Crystal & Symmetry & System & Theory & Remark & Result \\
\hline
NiSnSeS$_2$ & C2/m & - & r2SCAN & - & calculated smallest direct gap 1.023 eV \\
OsPdAs & F$\bar{4}$3m & - & PET-OMat-S (machine-learned potential) & - & volume 16.3 Å³ per atom \\
LiCuInAlTe$_3$S & P1 & - & PBEsol & doubtful & mean electronic relative permittivity 8.748; long-wavelength refractive index (mean over directions) 2.958 \\
ordered Zn$_{0.25}$Cd$_{0.75}$Sb$_2$ & P1 & - & r2SCAN & - & electron effective mass 0.16 electron masses \\
AgGaSe$_2$O$_8$ & C2/m & - & r²SCAN+D3(BJ)-ATM & - & electron effective mass 0.41 electron masses \\
Cu$_3$AuIn$_8$ & Pm$\bar{3}$m & - & PBEsol & - & transverse speed of sound in a polycrystal 1.761 km/s; elastic Debye temperature 212.7 K \\
YNbS$_4$ & C2/c & - & MACE-MPA-0 (machine-learned potential) & - & formation energy -1.26 eV per atom \\
CaMgIn & P4/nmm & at 3 GPa & vdW-DF-cx & - & density of states within about 0.2 eV of the Fermi level 0.425 states/eV per atom \\